Calculated properties

| Formula | Case | Method | Remark | Result |
|---|---|---|---|---|
| amorphous InGaZnO4 cooled from the melt at 270 K/ps | Zn atom (bonded to 4 O at 1.89 to 2.16 Å), pristine structure from quench run 4 | r²SCAN with semicore states | such values missed their lab check; a learned potential made the glass | ⁶⁷Zn quadrupolar coupling constant C_Q 40.5 MHz |
| amorphous Ga-Zn oxide (Ga:Zn = 1:5) | Zn atom (bonded to 4 O; 3.57 Å from the defect) at interstitial H (charge -1; as H on metal; nearest metals Zn at 1.7 Å, Zn at 2.0 Å, Zn at 2.2 Å, Zn at 3.0 Å and Ga at 3.2 Å) | LAK on r²SCAN geometries | such values missed their lab check; a learned potential made the glass; usually not the lowest form at this charge; the sign means little, as η is near 1 | ⁶⁷Zn quadrupolar coupling constant C_Q -13.7 MHz |
| amorphous Ga-Zn mixed oxide with a molar Ga-to-Zn ratio of 1:2 | Zn atom (bonded to 4 O; 3.84 Å from the defect) at an O vacancy (charge +2; the missing O was bonded to 1 Ga and 2 Zn; nearest metals Zn at 2.5 Å, Zn at 2.5 Å, Ga at 2.9 Å, Ga at 3.1 Å and Ga at 3.4 Å) | HSE06 on r²SCAN geometries | such values missed their lab check; a learned potential made the glass; includes a lasting rearrangement of the glass | ⁶⁷Zn quadrupolar coupling constant C_Q -26.8 MHz |
| amorphous indium gallium zinc oxide with an atomic ratio of In:Ga:Zn = 2:2:1 | Zn atom (neighbours O at 2.02, 2.15, 2.18, 2.19 and 2.29 Å; H at 1.76 Å; nearest metal Ga at 3.05 Å; 1.76 Å from the defect) at interstitial H (charge -1; as H on metal; nearest metals Zn at 1.8 Å, In at 1.8 Å, Ga at 2.5 Å, Ga at 3.1 Å and In at 3.2 Å) | LAK on r²SCAN geometries | such values missed their lab check; a learned potential made the glass; usually not the lowest form at this charge | ⁶⁷Zn quadrupolar coupling constant C_Q -12.1 MHz; ηQ 0.55 |
| amorphous In-Ga-Zn oxide (In:Ga:Zn = 1:3:6) | Zn atom (bonded to 4 O; 3.79 Å from the defect) at an O vacancy (charge 0; the missing O was bonded to 1 Ga and 3 Zn; nearest metals Zn at 1.4 Å, Zn at 1.6 Å, Zn at 2.0 Å, Ga at 2.5 Å and Zn at 2.9 Å) | HSE06 on r²SCAN geometries | such values missed their lab check; a learned potential made the glass | ⁶⁷Zn quadrupolar coupling constant C_Q 38.5 MHz |
| amorphous In-Zn oxide (In:Zn = 1:5) | Zn atom (bonded to 4 O at 1.92 to 2.12 Å) (the higher in coupling of 2 such), defect-free, quenched sample 1 | r2SCAN | such values missed their lab check; a learned potential made the glass | ⁶⁷Zn quadrupolar coupling constant C_Q 23.1 MHz; ηQ 0.45 |
| amorphous Ga-Zn mixed oxide with a molar Ga-to-Zn ratio of 1:1 | Zn atom (bonded to 4 O; to 5 O without the defect; 2.61 Å from the defect) at interstitial H (charge +1; as a hydroxyl; nearest metals Ga at 2.4 Å, Ga at 2.6 Å, Zn at 2.6 Å, Zn at 2.6 Å and Zn at 2.6 Å) | r2SCAN | such values missed their lab check; a learned potential made the glass; includes a lasting rearrangement of the glass | ⁶⁷Zn quadrupolar coupling constant C_Q 32.4 MHz; ηQ 0.67 |
| amorphous indium gallium zinc oxide with an atomic ratio of In:Ga:Zn = 1:1:4 | Zn atom (bonded to 4 O; 3.64 Å from the defect) at an O vacancy holding one H (charge -1; as H on metal; the missing O was bonded to 1 Ga and 2 Zn; nearest metals Ga at 1.9 Å, Zn at 2.0 Å, Zn at 2.5 Å, Zn at 3.5 Å and Zn at 3.6 Å) | HSE06 on r²SCAN geometries | such values missed their lab check; a learned potential made the glass; metals trap two of the electrons, and in HSE06 such forms are almost never as stable as charge +1; includes a lasting rearrangement of the glass | ⁶⁷Zn quadrupolar coupling constant C_Q -10.2 MHz |
| amorphous In-Zn oxide (In:Zn = 1:2) | Zn atom (bonded to 4 O; 2.91 Å from the defect) at an O vacancy holding two H (charge +2; as one H on metal and a hydroxyl; the missing O was bonded to 2 In and 2 Zn; nearest metals Zn at 2.0 Å, In at 2.1 Å, In at 2.6 Å, Zn at 3.0 Å and Zn at 3.0 Å) | HSE06 on r²SCAN geometries | such values missed their lab check; a learned potential made the glass | ⁶⁷Zn quadrupolar coupling constant C_Q 26.3 MHz |
| amorphous In-Ga-Zn oxide (In:Ga:Zn = 3:1:1) | Zn atom (neighbours O at 1.90, 1.91, 1.98 and 2.11 Å; nearest metal In at 3.06 Å; 2.87 Å from the defect) at interstitial H (charge +1; as a hydroxyl; nearest metals In at 2.6 Å, In at 2.7 Å, Zn at 2.9 Å, In at 2.9 Å and In at 3.1 Å) | LAK on r²SCAN geometries | such values missed their lab check; a learned potential made the glass | ⁶⁷Zn quadrupolar coupling constant C_Q 33.7 MHz; ηQ 0.13 |
| amorphous indium gallium zinc oxide with an atomic ratio of In:Ga:Zn = 5:1:6 | Zn atom (bonded to 4 O at 1.99 to 2.05 Å), pristine structure from quench run 4 | HSE06 on r²SCAN geometries | such values missed their lab check; a learned potential made the glass | ⁶⁷Zn quadrupolar coupling constant C_Q 16.1 MHz |
| amorphous Ga-Zn mixed oxide with a molar Ga-to-Zn ratio of 2:1 | Zn atom (bonded to 4 O; 3.98 Å from the defect) at an O vacancy holding one H (charge +1; as H on metal; the missing O was bonded to 2 Ga and 2 Zn; nearest metals Ga at 1.8 Å, Zn at 2.1 Å, Ga at 2.4 Å, Zn at 2.6 Å and Ga at 3.4 Å) | LAK on r²SCAN geometries | such values missed their lab check; a learned potential made the glass | ⁶⁷Zn quadrupolar coupling constant C_Q -7.4 MHz |
| amorphous In-Zn mixed oxide with a molar In-to-Zn ratio of 2:1 | Zn atom (bonded to 4 O at 1.86 to 2.17 Å), pristine structure from quench run 2 | r²SCAN with semicore states | such values missed their lab check; a learned potential made the glass | ⁶⁷Zn quadrupolar coupling constant C_Q 46.1 MHz |
| amorphous In-Ga-Zn oxide (In:Ga:Zn = 2:1:2) | Zn atom (bonded to 4 O; 3.43 Å from the defect) at an O vacancy holding one H (charge -1; as H on metal; the missing O was bonded to 1 In, 1 Ga and 1 Zn; nearest metals Ga at 1.8 Å, Zn at 2.0 Å, In at 2.5 Å, Zn at 3.0 Å and Zn at 3.3 Å) | r2SCAN | such values missed their lab check; a learned potential made the glass; it may ionize in a larger cell; metals trap two of the electrons, and in HSE06 such forms are almost never as stable as charge +1; includes a lasting rearrangement of the glass | ⁶⁷Zn quadrupolar coupling constant C_Q 15.0 MHz; ηQ 0.47 |
| amorphous indium gallium zinc oxide with an atomic ratio of In:Ga:Zn = 4:2:3 | Zn atom (bonded to 4 O; 3.85 Å from the defect) at an O vacancy (charge +2; the missing O was bonded to 1 In, 1 Ga and 1 Zn; nearest metals Zn at 2.1 Å, Ga at 2.4 Å, In at 2.5 Å, In at 3.0 Å and Zn at 3.0 Å) | r2SCAN | such values missed their lab check; a learned potential made the glass | ⁶⁷Zn quadrupolar coupling constant C_Q 20.7 MHz; ηQ 0.74 |
| amorphous In-Zn mixed oxide with a molar In-to-Zn ratio of 1:3 | Zn atom (bonded to 3 O; to 4 O without the defect; 2.98 Å from the defect) at interstitial H (charge -1; as a hydroxyl; nearest metals In at 2.3 Å, Zn at 2.4 Å, Zn at 2.6 Å, In at 2.7 Å and Zn at 2.7 Å) | LAK on r²SCAN geometries | such values missed their lab check; a learned potential made the glass; it may ionize in a larger cell; metals trap two of the electrons, and in HSE06 such forms are almost never as stable as charge +1 | ⁶⁷Zn quadrupolar coupling constant C_Q 21.4 MHz |